Calculated properties

Compound & Space group & Theory & Electron effective mass m* [m_e] \\
\hline
monoclinic MnGa2I6Cl2 & C2/m & r2SCAN+U+rVV10 & 0.76 \\
trigonal CsP3O8 & P-3 & r2SCAN meta-GGA & 0.59 \\
monoclinic CaMgTi2O6 & C2/c & r2SCAN meta-GGA & 4.00 \\
Mg3FeO4 & C2/m & r2SCAN+U & 0.41 \\
orthorhombic PtIn10S10 & Pbam & r2SCAN+rVV10 & 0.17 \\
CaAs2O6 & P63/mcm & r2SCAN meta-GGA & 0.52 \\
FrNpTe2 & P63/mmc & r2SCAN+rVV10 & 0.44 \\
NaThON & R-3m & r2SCAN meta-GGA & 0.53 \\
triclinic Rb3In(IO3)6 & P-1 & r2SCAN meta-GGA & 0.87 \\
monoclinic GaAl2As3 & Cc & r2SCAN meta-GGA & 0.36 \\
Tl4PbSe3 & P4/ncc & r2SCAN+rVV10 & 0.19 \\
orthorhombic SrLaAuTe3 & Pnma & r2SCAN+rVV10 & 0.77 \\
CsMgCrCl6 & P312 & r2SCAN+U+rVV10 & 16.00 \\
monoclinic YAuO3 & P21/m & r2SCAN meta-GGA & 1.20 \\
monoclinic PmTmCl3 & C2/m & r2SCAN+rVV10 & 1.70 \\
trigonal FrAl(SO4)2 & P-3 & r2SCAN meta-GGA & 0.51 \\